| crystal | symmetry | system | functional | remark | result | experiment |
|---|---|---|---|---|---|---|
| YAgW₂O₈ | C2/m | Ag_W⁰ center (4-fold site), 24-atom simulation cell | PBEsol | - | net spin magnetic moment per cell 1 μ_B; largest local spin magnetic moment μ_spin 0.189 μ_B | - |
| Pd₈Au₃ | - | (100) slab, film thickness ~8 Å, {510}-oriented with respect to the parent cubic axes, Ni in place of the outermost Pd | r2SCAN | - | mean density of states in a window of roughly ±0.2 eV centred on EF 0.936 states/eV per atom; spin polarization near EF -24.45 %; largest local spin magnetic moment μ_spin 1.288 μ_B | - |
| HfPtSe3Te | Cm | - | HISS | doubtful | calculated VBM–CBM gap 0.36 eV | - |
| nickel monoaluminide | P3m1 | - | MACE-MPA-0 (machine-learned potential) | - | ΔEf -0.27 eV/atom | NiAl (Pm-3m): formation enthalpy = -117 kJ/mol |